First-principles data

Q: What does DFT (PBE) give for the (110) surface of cristobalite-like GeSe2 [I-42d] (10.2 Å film)?
A: The electron affinity is 4.32 eV.

Task: estimate the DFT (PBE) result for a two-dimensional crystal of hafnium diselenide (HfSe2).
Answer: electron affinity 5.02 eV

Task: estimate the DFT-LDA result for a sheet of BAs [Fmm2] (1 layer).
Answer: electron affinity 4.35 eV

Task: estimate the HSE06@PBE result for the (010) CdAs surface [No. 61] (11.7 Å thick).
Answer: electron affinity 3.94 eV

Q: What does HSE06@PBE give for a slab cut parallel to the (100) plane of aluminum oxide (Al2O3) (approximately 12 Å thick, with Ga on the outermost Al sites)?
A: The electron affinity is 3.19 eV.

Task: estimate the vdW-DF result for a two-dimensional crystal of ordered In0.5Ga0.5S [No. 160] (N = 3 layers) (remark: doubtful).
Answer: electron affinity 4.91 eV

Task: estimate the PBE+D3 result for the (110) Cs2AgGaF6 surface [No. 225] (6.4 Å thick).
Answer: electron affinity 3.57 eV

Task: estimate the DFT-LDA result for the (110) zincblende aluminium phosphide surface [No. 216] (7.8 Å thick).
Answer: electron affinity 4.71 eV